compound	space group	theory	result
Cs2KCoI6	Fm-3m, #225	DFT (r2SCAN)	density 4.37 g/cm3; energy above the convex hull of competing phases 118 meV per atom; E_coh per atom 2.52 eV per atom
ZrRhSn	P-62m	DFT (r2SCAN)	density 9.10 g/cm3; energy above the convex hull of competing phases 13 meV per atom; E_coh per atom 5.62 eV per atom; density of states at the Fermi level 0.22 per eV per atom
λ-europium orthoborate	-	DFT (r2SCAN)	density 6.20 g/cm3; energy above the convex hull of competing phases 40 meV per atom; E_coh per atom 6.36 eV per atom
Bi3(BF4)2F7	P-42m	DFT (r2SCAN)	density 4.54 g/cm3; E_coh per atom 4.37 eV per atom